DFT results

We ran PBEsol on LaBiO₃ (space group R-3, no. 148) (at 2 GPa) and found that its static dielectric constant is 28.2.
We ran PET-OMat-S (machine-learned potential) on ZrPd₂Ga (space group Fm-3m, no. 225) and found that its volume is 16.9 Å³/atom.